| crystal | space group | theory | mean separation ⟨d⟩ between rubidium and its 12 closest neighbors [Å] |
|---|---|---|---|
| Br$_{10}$Rb$_{3}$S$_{2}$Ta$_{2}$Tl | Pmm2 | r2SCAN meta-GGA | 3.725 |